Calculated properties

r2SCAN+SOC gives holes in 6H-CdI2 [P3m1] a Seebeck coefficient at 600 K and a carrier concentration of 1e+18 cm⁻³ of 699 μV/K, a Seebeck coefficient at 600 K and a carrier concentration of 1e+19 cm⁻³ of 501 μV/K, a Seebeck coefficient at 600 K and a carrier concentration of 1e+20 cm⁻³ of 311 μV/K and a Seebeck coefficient at 600 K and a carrier concentration of 1e+21 cm⁻³ of 147 μV/K.

HSE06 predicts that Cs2NaPuCl6 [Fm-3m] has a computed Eg (direct) of 3.76 eV.

r2SCAN+SOC predicts that RuPd₂Pt₈ [No. 12] has a MCA constant of 0.53 MJ/m³, an E_MCA of 0.55 meV per magnetic atom, an anisotropy field Ba of 3.8 T, a κ (magnetic hardness) of 2.31 and an upper bound on (BH)_max of 25 kJ/m³.

HSE06 with a spin-orbit shift predicts that a bilayer with ZrSe₂ on top of BiITe has a computed energy gap of BiITe of 0.974 eV and a computed energy gap of ZrSe₂ of 1.075 eV.

HSE06+SOC gives electrons in ZrCuSiAs [No. 129] a Seebeck coefficient at 600 K and a carrier concentration of 1e+20 cm⁻³ of -11 μV/K.

r2SCAN gives Y₄AuZn₃ [No. 123] a principal component of the electric field gradient at the gold site of -8.75 ×10²¹ V/m², an EFG asymmetry parameter η at the Au site of 0.00, an Au NQCC (absolute value) of 116 MHz and a position of the highest-frequency peak in the gold NQR spectrum of 57.9 MHz.

r2SCAN gives ordered Mg₀.₁₂₅Cd₀.₈₇₅O [No. 156] a hole effective mass including the polaron correction of 2.8 mₑ.

r2SCAN with HSE06 band edges gives a S self-interstitial (Sᵢ) in K₃VO₃S [No. 11] (in the growth that favours it most) a formation energy in the +2 charge state with the Fermi level at the valence band maximum of 0.10 eV, a formation energy in the +1 charge state with the Fermi level at the valence band maximum of 0.71 eV and a formation energy in the 0 charge state with the Fermi level at the valence band maximum of 1.31 eV.